r2SCAN+rVV10//rev-vdW-DF2 gives adsorbed H2O on Ru(0001) bearing 1.3 preadsorbed 1,5-cyclooctadiene (cod) molecules per nm² (1.59 nm² cell, cod: 1,5-cyclooctadiene) (remark: the same calculation in rev-vdW-DF2 missed its lab check on clean surfaces; the clean surface's cell may differ in width) a change in adsorbate binding energy from the clean surface (positive = weakened, negative = strengthened) of 0.12 eV.